Q: What does r²SCAN+rVV10 give for an orthorhombic (Pca2_1) Hf0.5Zr0.5O2(001) ferroelectric capacitor with Ti-terminated TiC(111) electrodes at zero bias (8 cation planes thick, ordered alloy, rock-salt TiC strained to fit the film, abrupt single-domain model, polarization counted from cubic fluorite, polarized from bottom to top, with one O moved from the film's outermost layer into the electrode at the top interface, one per 79 Å², neutral cell, planes counted from the interface that the polarization points away from) (remark: not checked against measurements; an electrode reconstructed; the defect may be spread over several sites; the film became distorted at an interface)?
A: The defect-induced band shift relative to the Fermi level in cation plane 7 is 0.28 eV and the defect-induced band shift relative to the Fermi level in cation plane 8 is 0.21 eV.

Task: estimate the r²SCAN+rVV10 result for a shorted capacitor of polar (Pca21) Hf0.5Zr0.5O2 (001) between Ti(0001) electrodes (8 cation planes thick, ordered alloy, hcp Ti strained to fit the film, abrupt single-domain model, polarization counted from cubic fluorite, polarized from bottom to top, with one O moved from the film's outermost layer into the electrode at the top interface, one per 79 Å², neutral cell, planes counted from the interface that the polarization points away from) (remark: not checked against measurements; the film became distorted at an interface).
Answer: defect-induced band shift relative to the Fermi level in cation plane 7 0.28 eV and defect-induced band shift relative to the Fermi level in cation plane 8 0.24 eV